Calculated properties

Q: What does PET-OMat-S (machine-learned potential) give for zincblende tin monocarbide in #216?
A: The V/N is 16.4 Å³/atom.

Task: estimate the DFT-PBE result for ZrHf3O8 in C222.
Answer: electron band mass 0.65 m₀

Q: What does DFT-PBEsol give for the (100) surface of NaFeAs in P4/nmm (7.7 Å film) (remark: doubtful)?
A: The surface energy σ is 1.15 J/m2.

Q: What does DFT-PBEsol give for the C_N defect (site 2 of 3) in In3GaN3As in #8 (under +1% of biaxial strain in the (11-20) plane (on the ordered crystal's own axes), 1 in 12) (remark: doubtful)?
A: The substitution energy E_sub is 1.85 eV.